DFT results

At the r2SCAN+rVV10 level, the (10-17) surface of CaSnAs2 (R-3m) shows a vacuum work function of 4.4 eV. According to r2SCAN+rVV10, ZrSiTe (P4/nmm) has a Wulff-averaged surface energy of 0.55 J m-2, a fraction of the Wulff shape covered by the predominant {hkl} family of 71 %, an equilibrium morphology flatness of 5.01, an elongation of the equilibrium crystal shape of 1, a sphericity of the equilibrium crystal shape of 0.62 and a formation energy ΔE_f for a 5 nm crystallite of -0.770 eV/atom. At the DFT-r2SCAN level, TaNb4C5 (103) (Immm) shows a surface formation energy of 2.0 J m-2. At the DD-RSH-CAM with spin-orbit coupling level, (AsH3)(H2S)7(As4S4)4 (P1) shows a calculated E_g of 3.5 eV.